Computed values

GW (G0W0 from PBEsol) run on zinc-blende MgSe finished: calculated E_g^dir = 4.060 eV [experimental value: band gap 4.05 eV (zinc blende, 300 K)]